CuAuRe2O8 (I-4) by PBEsol+U -> conduction-band effective mass 0.85 m0
WSeTe (No. 186) by optB88-vdW -> conduction-band effective mass 0.54 m0
MgBeZn2S4 (R3m), +2.4% uniaxial strain along [1-100] by DFT-PBEsol -> conduction-band effective mass 0.22 m0
MnBiS2Cl (C2/m) by SCAN -> conduction-band effective mass 0.54 m0
GaBiO₄ (No. 152), -3% biaxial strain in the (0001) plane by DFT-PBE -> conduction-band effective mass 0.36 m0
KLaHf₂O₆ (No. 123) by DFT (LDA) -> conduction-band effective mass 0.54 m0
In₃AlGa₂N₆ (No. 157), +3% uniaxial strain along [0001] by DFT-PBEsol -> conduction-band effective mass 0.07 m0
MnZn₄S₅ (No. 156), -0.8% biaxial strain in the (11-20) plane by DFT-PBE -> conduction-band effective mass 2.37 m0
CaPbHfTiO₆ (No. 6), at 6 GPa by GLLB-SC (remark: doubtful) -> conduction-band effective mass 1.19 m0
In3GaSe4, sheet by DFT-PBE -> conduction-band effective mass 0.17 m0
HfOS (No. 198), +1.5% biaxial strain in the (001) plane by DFT-PBEsol -> conduction-band effective mass 0.88 m0
AlN (No. 194), at 1.5 GPa by WC -> conduction-band effective mass 0.28 m0
Ba₂PbTiO₆ (No. 225) by DFT-PBE -> conduction-band effective mass 0.37 m0
TiGe3Si2N8 (Pm) by DFT (LDA) -> conduction-band effective mass 1.40 m0
NaLiAl₂S₄ (No. 20) by optB88-vdW -> conduction-band effective mass 0.37 m0
Ba₃MgP₂O (No. 123) by PBEsol+U (remark: doubtful: the result may have an error that comes from the set-up or the analysis) -> conduction-band effective mass 0.25 m0
InCrO3 (Pna21), +2.4% biaxial strain in the (100) plane, other dimensions held by DFT-PBE -> conduction-band effective mass 0.34 m0
AlGaO₃ (No. 161), +1% uniaxial strain along [0001] by DFT-PBEsol -> conduction-band effective mass 0.33 m0
In₄AlP₅ (No. 160) by r²SCAN+rVV10 -> conduction-band effective mass 0.11 m0
In₃AlP₄ (No. 215), +2.4% biaxial strain in the (001) plane, other dimensions held by DFT-PBE -> conduction-band effective mass 0.06 m0
Na4TeO5 (P-1) by DFT-PBE -> conduction-band effective mass 0.43 m0
ZrSi₃O₈ (No. 156) by BLYP -> conduction-band effective mass 0.71 m0
Ge₃Si₃N₈ (No. 166) by DFT (r2SCAN) -> conduction-band effective mass 0.37 m0
PbCdTe₂ (No. 156), at 1.5 GPa by DFT (LDA) -> conduction-band effective mass 0.28 m0